Computed values

- gas-phase dissociative electron attachment e⁻ + NbCl4(SMe) → NbCl4 + SMe⁻: PBE0-D3(BJ)//ωB97X-D3(BJ) (remark: not checked against measurements) thermodynamic energy threshold E$_{thr}$ at 0 K 0.37 eV
- Cu3Au-type Ir$_3$Hf, at the r2SCAN equilibrium geometry: hybrid DFT (HSE06) resistivity–mean free path product, constant-λ approximation 9.63 ×10⁻¹⁶ Ω m²